Calculated properties

GB diffusion of Ta in fcc Rh, Σ9 (221)[1-10] symmetric tilt boundary by PBEsol (remark: the same calculation in r2SCAN missed its lab check) => E_m(Ta_Rh–V_Rh) along [1-10] 1.41 eV, E_m(Ta_Rh–V_Rh) along [11-4] 1.55 eV, Ta interstitial(cy) migration barrier along [1-10] 1.14 eV, Ta interstitial(cy) migration barrier along [11-4] 1.59 eV